[r²SCAN+rVV10] clean ruthenium (0001) surface, pentakis(dimethylamido)tantalum adsorbed on a full inhibitor layer of butanethiol (bound by BuSH → C4H9S* + ½ H2; 5.7 per nm²), cell footprint 1.57 nm²: shortest distance from the molecule's Ta to an inhibitor's H = 3.14 Å, height of the precursor's Ta above the undisturbed layer's top heavy atom = 3.8 Å, net Bader charge of the adsorbed molecule = 0.02 e